Computed values

rev-vdW-DF2 run on reaction cymene* → cyclo[C(C(CH3)2)CHCHC(CH3)CHCH]* + H* on Ru(0001), cymene: p-cymene finished: C-H bond length in the transition state (breaking bond) = 1.45 Å, imaginary frequency of the transition state (magnitude, rigid slab) = 746 cm-1, net charge on the adsorbate at the saddle point (Bader partitioning) = -0.40 e, zero-point energy contribution to the forward activation barrier = -0.11 eV